pristine (111) facet of Ir, ordered monolayer of the alcohol C18H38O (R-OH → RO* + ½ H2, R = octadecyl), molecular coverage 5.24 nm⁻², 1 per periodic cell by rev-vdW-DF2 (remark: this kind of calculation missed its lab check; such changes were mostly too negative) → change in work function on coating -1.24 eV